{"compound": "AgV₂F₇ (110) surface", "space_group": "P1̄", "method": "r2SCAN meta-GGA", "remark": "may be polar", "surface formation energy [J/m²]": 0.6}
{"compound": "Cu₈OsSi₃Se₁₂ (011) surface", "space_group": "P1", "method": "r2SCAN meta-GGA", "surface formation energy [J/m²]": 0.4}
{"compound": "SrZrSe₃ (100) surface", "space_group": "Pnma", "method": "r2SCAN meta-GGA", "surface formation energy [J/m²]": 0.4}
{"compound": "Hf2Ta4Rh5Ir2Sb7", "space_group": "C2", "system": "(20-1) surface", "method": "r2SCAN meta-GGA", "surface formation energy [J/m²]": 1.7}
{"compound": "PbGe₇O₁₆ (100) surface", "space_group": "P1", "method": "r2SCAN meta-GGA", "surface formation energy [J/m²]": 0.8}
{"compound": "Dy₃(SeO₃)₄F (202̄1) surface", "space_group": "P6₃mc", "method": "r2SCAN meta-GGA", "remark": "may be polar", "surface formation energy [J/m²]": 0.7}
{"compound": "η-Nb₃Ni₂Si (110) surface", "system": "without spin polarization", "method": "r2SCAN meta-GGA", "surface formation energy [J/m²]": 2.6}
{"compound": "BaSrPdTiO₆ (211) surface", "space_group": "F4̄3m", "method": "r2SCAN meta-GGA", "remark": "may be polar", "surface formation energy [J/m²]": 1.4}
{"compound": "Au₂SiS₃ (010) surface", "space_group": "C222", "method": "r2SCAN+rVV10", "remark": "may be polar", "surface formation energy [J/m²]": 0.5}
{"compound": "Ba3HgNb2O9", "space_group": "P-3m1", "system": "(10-12) surface", "method": "r2SCAN meta-GGA", "remark": "may be polar", "surface formation energy [J/m²]": 1.1}
{"compound": "α-cristobalite SiO2", "space_group": "P41212", "system": "(112) surface", "method": "r2SCAN meta-GGA", "surface formation energy [J/m²]": 1.7, "experiment": "SiO2 (phase not stated): mean surface energy 0.287 J/m²"}
{"compound": "Sr₃AlHfTaO₉ (112̄0) surface", "space_group": "P3c1", "method": "r2SCAN meta-GGA", "surface formation energy [J/m²]": 1.5}
{"compound": "HfWN₂ (101̄1) surface", "space_group": "P6₃/mmc", "method": "r2SCAN meta-GGA", "surface formation energy [J/m²]": 1.6}
{"compound": "Ba₂Cu₅Si₂ (001) surface", "space_group": "Cmcm", "method": "r2SCAN meta-GGA", "surface formation energy [J/m²]": 0.7}
{"compound": "NaY₂S₃ (011̄2) surface", "space_group": "P3̄m1", "method": "DFT (PBEsol)", "surface formation energy [J/m²]": 0.6}
{"compound": "In₁₈WN₂₀ (130) surface", "space_group": "Pmn2₁", "method": "r2SCAN meta-GGA", "surface formation energy [J/m²]": 1.4}
{"compound": "ZnAu₂SiS₄ (102) surface", "space_group": "P4̄2c", "method": "r2SCAN+rVV10", "remark": "perhaps lowered by a distortion", "surface formation energy [J/m²]": 0.4}
{"compound": "NaSr₄GaAs₂Te₃ (102) surface", "space_group": "P2₁/c", "method": "r2SCAN meta-GGA", "surface formation energy [J/m²]": 0.4}
{"compound": "Tl₂ThTe₃ (102) surface", "space_group": "Fddd", "method": "r2SCAN+rVV10", "surface formation energy [J/m²]": 0.4}
{"compound": "Ti₇WRu₆ (134̄1) surface", "space_group": "R3̄", "method": "r2SCAN meta-GGA", "surface formation energy [J/m²]": 3.0}
{"compound": "Cs₆SnO (112̄3) surface", "space_group": "R3m", "method": "r2SCAN+rVV10", "surface formation energy [J/m²]": 0.2}
{"compound": "Ni₃Ru₂Al₆ (001) surface", "space_group": "Immm", "system": "without spin polarization", "method": "DFT-LDA", "surface formation energy [J/m²]": 2.2}
{"compound": "Sr3Mg4ON4", "space_group": "P2/m", "system": "(10-3) surface", "method": "r2SCAN meta-GGA", "surface formation energy [J/m²]": 0.8}
{"compound": "Ca₂ScGaO₅ (141) surface", "space_group": "Pnma", "method": "r2SCAN meta-GGA", "surface formation energy [J/m²]": 1.4}